Simulation summary

A Ta-on-Si substitution (TaSi) in 3C-SiC (charge state +1) was studied in DFT (PBEsol) (remark: from a small supercell, whose images affect the defect strongly), where its Ta-C bond length (4 nearest C atoms) equals 2.02 Å and its Ta–C bond-stretching stiffness for each of the 4 C atoms closest to Ta equals 17.4 eV/Å².